Q: What does transition-state theory on r²SCAN+rVV10 give for the reaction O-H* + MoO2Cl2 → O-MoO2Cl* + HCl at a full inhibitor layer of pinacolborane (bound by HBpin + H* → BC6H12O2* + H2; 2.8 per nm²), less one molecule per cell, on non-crystalline SiO<sub>2</sub> with 4.1 surface OH groups per square nanometer (cell footprint 1.45 nm², gas pressure set to 10 Pa) (remark: not checked against measurements; one patch of a glass that a learned potential made; the slab has a lower form; with estimated vibrations)?
A: The log10 of the rate coefficient for desorption of the gaseous product in s⁻¹ at 400 °C is 12.9 and the log10 of the reaction probability per surface collision at 400 °C is -5.0.